First-principles data

compound	space group	system	functional	result
beta-Ga2O3	C2/m	Ge on Ga's site next to Ti on Ga's site, charge +1, spin 1/2, on the Ga site with 4 O at a mean 1.84 Å and the Ga site with 6 O at a mean 2.00 Å, about C1 symmetry	PBEsol on HSE06 geometries	net spin on all the Ga atoms 0.11 electrons; net spin on all the Ge atoms 0.00 electrons; net spin on all the O atoms 0.17 electrons; net spin on all the Ti atoms 0.71 electrons
wurtzite GaN	P63mc, No. 186	Mn–H defect pair (Mn_Ga–H_i), 0 charge state, S = 5/2, near-C3v symmetry	DD-PBE0 on HSE06 geometries	net spin on all the Ga atoms 0.10 electrons; net spin on all the H atoms 0.12 electrons; net spin on all the Mn atoms 4.36 electrons; net spin on all the N atoms 0.41 electrons